DFT results

1. 1T-HfSe2: rev-vdW-DF2 bulk modulus B 35 GPa